Mg4LaCePtCu (Amm2, no. 38) was studied in LDA, where its net moment equals 0.08 μB/atom.

A neutral native Cr interstitial in CrSnO4 (I-4m2, no. 119) (30-atom cell) was studied in optB88-vdW, where its density of states within about 0.4 eV of the Fermi level equals 0.220 states/eV per atom, its spin polarisation near the Fermi level equals 98.02 %, its net spin moment of the cell equals 16 μB and its largest spin moment on one atom equals 2.995 μB.

Bi2Sb2S2Te3Se (Cm, no. 8) was studied in rev-vdW-DF2, where its mean distance from Te to its 3 nearest neighbours equals 3.123 Å and its mean distance from Se to its 3 nearest neighbours equals 2.863 Å.

A Sn dopant on a Te site (site 1 of 5) in In2Te5(I) (Cc, no. 9) (10% Sn) was studied in LDA, where its calculated gap between filled and empty levels equals 0.000 eV.

Within r2SCAN, Ag substituting for Pt in Pt2Cu5Ge (Pbam) (1 in 8) is found to have a lattice constant a of 5.283 Å, a lattice constant b of 10.53 Å, a lattice constant c of 3.729 Å, a mean distance from the doped site to its 12 nearest neighbours of 2.665 Å and a change in volume per atom of 0.600 %.

Within HSE12s, low-pressure Mg3BN3 is found to have a calculated widest gap near the Fermi level of 2.721 eV and a calculated gap between filled and empty levels of 2.721 eV.

In substituting for Pb in alpha-PbO2 (Pbcn) (1 in 8) was studied in PBEsol, where its net spin moment of the cell equals 1.074 μB and its largest spin moment on one atom equals 0.149 μB.

a (100)-oriented Ag2SnS2Te surface (Cmc21, no. 36) (6.1 Å film) was studied in LDA (remark: doubtful: it includes the strain energy of another functional's geometry), where its surface energy equals 0.31 J/m2.